Simulation summary

In3Ga2AlP6 (C2)
functional: GGA-PBEsol
avg. NN distance at the P site (4 neighbors): 2.453 angstrom

In2GaAlS6 (P-6m2)
functional: PBEsol+D3(BJ)
calculated direct band gap: 0.376 eV